| Compound | Case | Functional | Remark | 1σ scatter in ΔEB(O 1s) over 30 sites [eV] |
|---|---|---|---|---|
| amorphous In-Ga-Zn oxide (In:Ga:Zn = 3:1:1) | O atom (of those within 4 Å) whose 1s level changes most at an O vacancy holding one H (charge -1; with two electrons trapped on metals) | r²SCAN ΔSCF | not checked against measurements; a learned potential made the glass; most sites may ionize in a larger cell; some sites aren't minima in HSE06; some sites include a lasting rearrangement of the glass; most sites are probably less stable than at charge +1 | 0.50 |